* monoclinic PbCdSn2S4 [C2/m, No. 12]: GGA-PBEsol (remark: doubtful: the gap is so narrow that the bands may be inverted) mean electron effective mass 0.25 m_e
* MnRe3Al2 [Amm2]: GGA-PBEsol (remark: doubtful: it relaxed to a cell whose proportions differ from the given one's by over 8%) computed band gap 0.00 eV
* orthorhombic Cd2OSe [Pnma, No. 62]: HSE computed band gap 0.46 eV
* tetragonal Ti2MnRh2CuGa2 [P-4m2, No. 115], neutral missing copper atom, 32-atom cell, from the pure elements: HSE (remark: doubtful: it includes the strain energy of another functional's geometry) formation energy 0.52 eV
* tetragonal Y4RuNi3 [P4/mmm, No. 123]: HSE (remark: doubtful: it includes the strain energy of another functional's geometry) formation energy -0.42 eV/atom
* orthorhombic Sr2MgAu4Ge3 [C222, No. 21], tin atom occupying a germanium lattice site (4-fold site), 1 in 9: r²SCAN lattice constant a 6.333 Å, lattice constant b 6.337 Å, lattice constant c 10.98 Å, mean distance from the doped site to its 4 nearest neighbours 2.796 Å, change in volume per atom 1.335 %
* ZrS2I2, chlorine atom occupying an iodine lattice site in a sheet, 1 in 12: HSE12 electron affinity 4.23 eV
* Y2Rh3Au [R-3m], In substituting for Au, 1 in 4: r2SCAN+SOC density of states within about 0.4 eV of the Fermi level 0.724 states/eV per atom
* tetragonal Ir2Pt [I4/mmm, No. 139], (100) facet, 6.8 Å film: optB88-vdW (remark: doubtful: it includes the strain energy of another functional's geometry) surface energy 2.78 J/m2
* monoclinic Ca2Au3Sn2 [C2/m, No. 12], neutral missing calcium atom (next to 6 Au, 2 Ca and 6 Sn), 42-atom cell, from the pure elements: WC (remark: doubtful: it includes the strain energy of another functional's geometry) formation energy 3.57 eV
* orthorhombic La5Si3O [Fmmm, No. 69], neutral missing lanthanum atom (17-fold site), 36-atom cell, from the pure elements: HSE (remark: doubtful: it includes the strain energy of another functional's geometry) formation energy 2.05 eV
* Zr6PS9Te2, two-dimensional crystal, middle pair: r²SCAN (remark: doubtful: the reference from which the result counts may be unsound) interaction energy of the pair (negative for attraction) -0.680 eV